Computed values

MgY2GeC in P4/mmm, no. 123 | DFT-r2SCAN | reflectance (450 nm): 42 % | reflectance (550 nm): 48 % | reflectance (633 nm): 45 % | reflectance (650 nm): 45 %
La6Si2Te3S in C2/m, no. 12 | r2SCAN+rVV10 | reflectance (450 nm): 30 % | reflectance (550 nm): 29 % | reflectance (633 nm): 28 % | reflectance (650 nm): 28 %
Zr5NbRh4 in P4/mmm | DFT-r2SCAN | reflectance (450 nm): 42 % | reflectance (550 nm): 54 % | reflectance (633 nm): 60 % | reflectance (650 nm): 62 %
Ta4CSe5 in C2/m | DFT-r2SCAN | reflectance (450 nm): 41 % | reflectance (550 nm): 42 % | reflectance (633 nm): 46 % | reflectance (650 nm): 46 %
Sn2In2Ba in I4/mmm, no. 139 | DFT-r2SCAN | reflectance (450 nm): 61 % | reflectance (550 nm): 64 % | reflectance (633 nm): 60 % | reflectance (650 nm): 59 %
AlZnSr in P-6m2, no. 187 | DFT-r2SCAN | reflectance (450 nm): 29 % | reflectance (550 nm): 53 % | reflectance (633 nm): 68 % | reflectance (650 nm): 71 %
ZrAgZn11 in C2/m | DFT-r2SCAN | reflectance (450 nm): 59 % | reflectance (550 nm): 55 % | reflectance (633 nm): 57 % | reflectance (650 nm): 57 %
BaAg3 in Pmmn | DFT-r2SCAN | reflectance (450 nm): 61 % | reflectance (550 nm): 64 % | reflectance (633 nm): 69 % | reflectance (650 nm): 69 %
Al3Ga8Y3 in Immm, no. 71 | DFT-r2SCAN | reflectance (450 nm): 65 % | reflectance (550 nm): 64 % | reflectance (633 nm): 67 % | reflectance (650 nm): 67 %
Sn6Rh4Sc in I-42m, no. 121 | DFT-r2SCAN | reflectance (450 nm): 50 % | reflectance (550 nm): 51 % | reflectance (633 nm): 47 % | reflectance (650 nm): 46 %
AlGa8Y2 in P4/mmm, no. 123 | DFT-r2SCAN | reflectance (450 nm): 71 % | reflectance (550 nm): 74 % | reflectance (633 nm): 74 % | reflectance (650 nm): 73 %
ZnRu2Ta in P4/mmm, no. 123 | DFT-r2SCAN | reflectance (450 nm): 56 % | reflectance (550 nm): 52 % | reflectance (633 nm): 50 % | reflectance (650 nm): 50 %
ZnPd2Hf in Fm-3m, no. 225 | DFT-r2SCAN | reflectance (450 nm): 33 % | reflectance (550 nm): 30 % | reflectance (633 nm): 47 % | reflectance (650 nm): 57 %
SrIrAl in P4/nmm | DFT-r2SCAN | reflectance (450 nm): 54 % | reflectance (550 nm): 52 % | reflectance (633 nm): 57 % | reflectance (650 nm): 58 %
Al3Cr4 in I4/mmm, no. 139 | DFT-r2SCAN | reflectance (450 nm): 52 % | reflectance (550 nm): 52 % | reflectance (633 nm): 54 % | reflectance (650 nm): 54 %
InCa4O5 in I4/m, no. 87 | DFT-r2SCAN | reflectance (450 nm): 13 % | reflectance (550 nm): 10 % | reflectance (633 nm): 11 % | reflectance (650 nm): 14 %